1. BiAsO$_3$ (P2$_1$/m, monoclinic): G₀W₀@r2SCAN (with r2SCAN's spin-orbit coupling added) computed smallest direct gap from G0W0 with spin-orbit coupling 3.24 eV, computed E$_g$,dir − E$_g$ (G0W0+SOC) 0.00 eV
2. TaBa$_2$TlO$_6$ (Fm$\bar{3}$m, cubic): G₀W₀@r2SCAN (with r2SCAN's spin-orbit coupling added) computed smallest direct gap from G0W0 with spin-orbit coupling 4.62 eV, computed E$_g$,dir − E$_g$ (G0W0+SOC) 0.26 eV
3. Nb$_3$YO$_6$ (P6$_3$22, hexagonal): G₀W₀@r2SCAN (with r2SCAN's spin-orbit coupling added) computed smallest direct gap from G0W0 with spin-orbit coupling 2.33 eV, computed E$_g$,dir − E$_g$ (G0W0+SOC) 0.07 eV
4. HgGaSi5As3 (P1): G₀W₀@r2SCAN (with r2SCAN's spin-orbit coupling added) computed smallest direct gap from G0W0 with spin-orbit coupling 1.90 eV, computed E$_g$,dir − E$_g$ (G0W0+SOC) 0.48 eV
5. stannic pyrophosphate (P2$_1$2$_1$2$_1$, orthorhombic): G₀W₀@r2SCAN (with r2SCAN's spin-orbit coupling added) computed smallest direct gap from G0W0 with spin-orbit coupling 7.42 eV, computed E$_g$,dir − E$_g$ (G0W0+SOC) 0.00 eV
6. Be$_2$Sr$_8$GeSi$_5$B$_4$O$_{28}$ (P$\bar{4}$, tetragonal): G₀W₀@r2SCAN (with r2SCAN's spin-orbit coupling added) computed smallest direct gap from G0W0 with spin-orbit coupling 7.90 eV, computed E$_g$,dir − E$_g$ (G0W0+SOC) 0.11 eV
7. Li2I3 (C2/m): G₀W₀@r2SCAN (with r2SCAN's spin-orbit coupling added) computed smallest direct gap from G0W0 with spin-orbit coupling 3.67 eV, computed E$_g$,dir − E$_g$ (G0W0+SOC) 0.40 eV